First-principles data

crystal & system & functional & remark & core-level Pt 4f binding-energy shift (relative to the mean line inside the electrode) [eV] & initial-state part of the Pt 4f shift (relative to the mean line inside the electrode) [eV] & final-state (screening) part of the Pt 4f shift (relative to the mean line inside the electrode) [eV] \\
\hline
Pt/a-HfO₂/Pt junction with (111)-oriented electrodes & Pt atom (bonded to 12 Pt at 2.74 to 2.83 Å; 4.6 Å into the electrode from the electrode's outer plane) in a stack & PBEsol ΔSCF on r2SCAN geometries & atoms' shifts narrowly missed their lab check; one small model of the interface; the stack has a lower, rebuilt form & 0.00 & 0.00 & 0.00 \\